With HISS, we obtain for a 2D sheet of CuAlTe$_{2}$ in Pm (1 layer) a calculated band gap E$_{g}$ of 2.37 eV. Experiment gives bulk CuAlTe2 (chalcopyrite, I-42d) a band gap of 2.06 eV (300 K). Calculations on a Sn substitutional on P (Sn$_\text{P}$) (site 2 of 2) in Al$_{7}$P$_{4}$As$_{3}$ in C2 (1 in 8) with PBEsol+D3 (remark: doubtful: it includes the strain energy of another functional's geometry) yield a substitutional energy of 2.74 eV. Calculations on Na$_{4}$MgSiGeSe$_{6}$ in P1 with LAK yield a calculated band gap E$_{g}$ of 3.08 eV. With r²SCAN, we obtain for the neutral Al vacancy (V$_\text{Al}$) (site 1 of 3) in Ca$_{2}$YAl$_{9}$ in R-3m (48-atom cell) an average outward displacement of the defect's nearest neighbors of -0.001 Å and a largest host-atom relaxation distance of 0.031 Å. With vdW-DF2, we obtain for a neutral P-on-Sb antisite (site 1 of 2) in In3P2Sb in P3m1 (48-atom cell) a calculated HOMO-LUMO energy gap ΔE$_{HL}$ of 0.000 eV. Calculations on Cu$_{2}$HgSiS$_{2}$TeSe in P1 with PET-OMat-S (machine-learned potential) yield an enthalpy of mixing ΔH$_{mix}$ from the C2 end members Cu$_{2}$HgSiS$_{2}$Se$_{2}$ and Cu$_{2}$HgSiS$_{2}$Te$_{2}$ of 4.577 meV/atom. With HSE, we obtain for the (100) surface of CsCNSe in Pnma (8.1 Å film) a surface energy σ of 0.09 J/m2. Calculations on MgPt$_{2}$Al$_{2}$ in Pmmn with GGA-PBEsol yield a volume of 16.5 Å^3/atom. Calculations on a C substitutional on N (C$_\text{N}$) (site 3 of 8) in Hf$_{3}$Zr$_{2}$V$_{3}$N$_{8}$ in R3m (12.5% C) with GGA-PBEsol (remark: doubtful: the cell's symmetry or starting geometry may have kept it from a lower structure) yield an average bond length at the dopant site (6 nearest neighbors) of 2.173 Å. With PBEsol+D3, we obtain for CaGa$_{4}$O$_{7}$ in C2/c (remark: doubtful: it includes the strain energy of another functional's geometry) a formation enthalpy of -2.19 eV atom⁻¹. With HSE, we obtain for Ir3Rh3TiAl in Fmmm a mean density of states in a window of roughly ±0.4 eV centred on E$_{F}$ of 0.510 states/eV per atom and an enthalpy of mixing ΔH$_{mix}$ from the Pmmm end members Ir$_{3}$Rh$_{3}$Al$_{2}$ and Ir$_{3}$Rh$_{3}$Ti$_{2}$ of -19.87 meV/atom. With r²SCAN, we obtain for La$_{2}$Pt$_{3}$Zn$_{2}$ in P2$_{1}$/m a mean density of states in a window of roughly ±0.4 eV centred on E$_{F}$ of 0.496 states/eV per atom.